Computed values

NiIr6Ga5 (space group Immm) was studied in DFT (r2SCAN), where its average Bader volume of Ni equals 9.7 Å3, its average Bader volume of Ir equals 17.6 Å3 and its average Bader volume of Ga equals 9.6 Å3. SnSbSe3 (space group P2_1/m) was studied in hybrid DFT (HSE06), where its computed band gap including spin-orbit coupling equals 0.00 eV. Within DFT (r2SCAN), HoMo6Se8 (space group R-3) is found to have a maximum ρλ over the transport axes of 105 ×10⁻¹⁶ Ω m². Cs2MgNp2S6 (space group C2/m) was studied in r2SCAN+rVV10, where its Mg quadrupolar coupling constant C_Q (absolute value) equals 1.21 MHz and its highest zero-field quadrupole resonance frequency of the Mg nuclei equals 0.328 MHz.